Q: What does r²SCAN give for a rhombohedral Mo₆Nb(101̄7) slab in R3̄m?
A: The workfunction is 4.49 eV.

Task: estimate the r²SCAN result for a monoclinic S₄Sc₄Se(101) slab in C2/m.
Answer: workfunction 3.51 eV

Task: estimate the r²SCAN result for a tetragonal IrZr₃(210) slab in I4̄2m.
Answer: workfunction 3.74 eV

Q: What does r²SCAN give for a monoclinic CuSi₂Y(110) slab in C2/m?
A: The workfunction is 3.01 eV.

Task: estimate the r2SCAN+rVV10 result for the (112) surface of Th2Hg in I4/mcm.
Answer: workfunction 3.55 eV

Q: What does r²SCAN give for a cubic RhSm(221) slab in Pm3̄m?
A: The workfunction is 2.99 eV.

Q: What does r2SCAN+rVV10 give for the (310) surface of Fe3Co7 in C2/m?
A: The workfunction is 4.54 eV.

Task: estimate the r2SCAN+rVV10 result for the (001) surface of ZrPd2 in I4/mmm.
Answer: workfunction 4.59 eV

Q: What does r²SCAN give for a tetragonal Al₂Au₂Sr(103) slab in P4/nmm?
A: The workfunction is 3.60 eV.

Task: estimate the r²SCAN result for the (101) surface of ThIr2Si2 in P4/nmm.
Answer: workfunction 3.55 eV

Task: estimate the r²SCAN result for a trigonal Mo₃Nb₄W₂(101̄3) slab in P3̄m1.
Answer: workfunction 3.89 eV

Task: estimate the r²SCAN result for a tetragonal Fe₂Ge₂Th(103) slab in I4/mmm.
Answer: workfunction 3.90 eV

Q: What does r²SCAN give for an orthorhombic TiW₃(015) slab in Immm?
A: The workfunction is 4.08 eV.

Task: estimate the r²SCAN result for the (310) surface of Dy3SnC in Pm-3m.
Answer: workfunction 2.87 eV

Task: estimate the r²SCAN result for a hexagonal Al₃CZr₅(0001) slab in P6₃/mcm.
Answer: workfunction 3.46 eV

Q: What does r²SCAN give for a hexagonal InScTm(101̄3) slab in P6₃/mmc?
A: The workfunction is 3.41 eV.

Task: estimate the r²SCAN result for an orthorhombic CuKTe₃Zr(010) slab in Cmcm.
Answer: workfunction 1.97 eV

Q: What does r2SCAN+rVV10 give for the (210) surface of Mg2Hg in Pnma?
A: The workfunction is 3.96 eV.

Task: estimate the r²SCAN result for a trigonal Bi₂Mg₂Yb(112̄1) slab in P3̄m1.
Answer: workfunction 4.07 eV

Task: estimate the r²SCAN result for a rhombohedral O₂Zr₃(0001) slab in R3̄c.
Answer: workfunction 4.10 eV

Task: estimate the r²SCAN result for a cubic Os₃Si₇(411) slab in Im3̄m.
Answer: workfunction 4.38 eV

Q: What does r²SCAN give for an orthorhombic BNiRh(110) slab in Pnma (ISPIN = 1)?
A: The workfunction is 4.89 eV.

Q: What does r²SCAN give for a monoclinic C₃Ti₅V(132) slab in C2/m?
A: The workfunction is 3.98 eV.

Task: estimate the r²SCAN result for the (111) surface of Pr12MgNi6 in Im-3 (no spin).
Answer: workfunction 3.01 eV

Q: What does r²SCAN give for the (31-3) surface of Co2Ge3 in C2/c?
A: The workfunction is 4.62 eV.

Task: estimate the r²SCAN result for a rhombohedral AlFe₃Sc₂(101̄7) slab in R3̄m.
Answer: workfunction 3.61 eV

Task: estimate the r²SCAN result for the (121) surface of HfTiIr in Imma.
Answer: workfunction 3.83 eV

Q: What does r²SCAN give for a monoclinic Co₂Fe₈Si(110) slab in C2/m?
A: The workfunction is 4.16 eV.

Task: estimate the r²SCAN result for a monoclinic NiPt₃Si₄(001) slab in P2₁/m (ISPIN = 1).
Answer: workfunction 4.95 eV

Task: estimate the r2SCAN+rVV10 result for the (11-1) surface of Rh2In5 in C2/m.
Answer: workfunction 4.08 eV

Task: estimate the r²SCAN result for a tetragonal MgPt₈(301) slab in I4/mmm.
Answer: workfunction 5.35 eV

Q: What does r²SCAN give for a monoclinic FeMnSi₂(102̄) slab in P2₁?
A: The workfunction is 4.46 eV.